DFT results

triclinic VTi2TeSe4 (P-1, triclinic) / r²SCAN+rVV10 / volume: 21.7 Å³ per atom
Ra3SrV2W2O12 (R-3) / r²SCANh / volume: 14.0 Å³ per atom
monoclinic Ir2RuO7 (C2/c, monoclinic) / r²SCAN+rVV10 / volume: 10.4 Å³ per atom
AlCrO4F (R3m) / r²SCAN+rVV10 / volume: 14.1 Å³ per atom